DFT results

According to ωB97M-V//r²SCAN+rVV10, the reaction O-H* + acetone → O-(acetone·H)* on amorphous SiO2 with 4.1 OH per nm² (1.45 nm² cell) (remark: r2SCAN+rVV10 missed its lab check on barriers; one patch of a glass that a learned potential made; the slab has a lower form) has an Ea from the adsorbed state of 1.62 eV and a transition-state energy referenced to the reactants at infinite separation of 0.48 eV.
According to HSE06-D3(BJ)//r²SCAN+rVV10, the etch step (*Si)SiBr3 + Br(g) → *Si• + SiBr4(g) (Br• breaking the last Si-Si back bond) on Si(111) with a full layer of H, one on each top Si atom (in-plane supercell area: 1.15 nm2) (remark: this method missed its lab check on barriers; a barrierless path may exist; its electronic state is in doubt; semilocal DFT tends to lower or remove radicals' barriers) has an intrinsic activation energy (relative to the adsorbed reactant) of 0.61 eV, a reverse barrier height referenced to the adsorbed products of 1.48 eV and an overall barrier height with desorption, max(Ej − Ei) for state j after state i of 0.61 eV.